Simulation summary

compound, space group, method, phonon free energy at 50 K [meV per atom], phonon free energy at 100 K [meV per atom], phonon free energy at 200 K [meV per atom], phonon free energy at 298 K [meV per atom], phonon free energy at 600 K [meV per atom], phonon free energy at 1000 K [meV per atom]
AgBi4F13, I-4, r²SCAN, 39, 35, 18, -9, -133, -356
Na4Hf2Ge3O12, R-3c, r²SCAN, 63, 60, 48, 27, -72, -260